Calculated properties

* Cl2Li5PS4 in Amm2, (100) facet: r2SCAN meta-GGA specific surface energy 0.3 J m-2
* Al2B2Cu in P4/mbm: DFT (PBEsol) formation energy from the elements 0.1 eV per atom
* MgNa2Pb in Cmcm, (311) facet: r2SCAN meta-GGA workfunction 3.3 eV
* Mn7B3 in P63mc, double counting: fixed, bands: r2scan, kelvin: 600: r2SCAN+DMFT at 600 K with a fixed double counting, paramagnetic DMFT gap in the paramagnetic phase 0.0 eV, maximum persistent local moment μ_loc (one Cartesian component, paramagnetic DMFT) 1.27 μ_B, maximum instantaneous local moment along a single axis (DMFT) 2.35 μ_B
* BiFFeMoO6Pb in Cc: r2SCAN+rVV10 average volume per atom 14 Å3/atom
* BiFeZr in F-43m: DFT (PBEsol) calculated density 9.91 g/cm3, formation energy ΔE_cp relative to the most competing phases 153 meV/atom, density of states at the Fermi energy 0.80 per eV per atom
* AlCr2GaV2 in P3m1, (0001) facet: r2SCAN meta-GGA specific surface energy 2.1 J m-2
* O3Sc2 in Fddd, spin-paired calculation: r2SCAN meta-GGA formation energy from the elements -3.7 eV per atom; vs lab value: O3Sc2 (Ia-3): formation enthalpy = -1908.7 kJ/mol (298 K)
* Pt9Si in Pmma: r2SCAN meta-GGA average volume per atom 15 Å3/atom
* Hf2N2Se in Immm: evGW0 from r2SCAN minimum vertical QP gap in eigenvalue-only self-consistent GW with fixed W (evGW0) 3.37 eV
* BeMgSe2 in Pmn21: r2SCAN+rVV10 calculated smallest valence-to-conduction band separation at the same k-point 1.50 eV
* AlCMn2 in P63/mmc: r2SCAN meta-GGA net magnetization 0.0 μB per atom